Simulation summary

When the reaction Ga(CH3)2* → GaCH3* + CH3* (decomposition of an adsorbed fragment; the group's CH3 moves to a surface Ga atom that is two bonds from its site, and its Ga atom bonds to a surface As atom that is bonded to its site) at a threefold atom at the trench's edge and the dimer atom that it bears (Ga-CH3 and As-Ga(CH3)2) on GaAs (001) (beta2(2x4) reconstruction, otherwise clean) (2.55 nm² slab cell) is calculated with r2SCAN+rVV10 (remark: the surface rearranged as it relaxed), the d_C-Ga (new bond, final state) is 1.96 Å and the d_Ga-As (new bond, final state) is 2.38 Å.